Zr3Co2Ni2Si5 (Pmm2), Fe substituting for Co (next to 6 Si and 2 Zr), 1 in 4 by PBE+rVV10L (remark: doubtful: it includes the strain energy of another functional's geometry) => substitution energy 0.38 eV
ordered GaTe$_{0.25}$S$_{0.25}$Se$_{0.5}$ (P3m1), point defect Sb$_{S}$, 1 in every 4 substituted by DFT-LDA (remark: doubtful: it includes the strain energy of another functional's geometry) => substitution energy 1.68 eV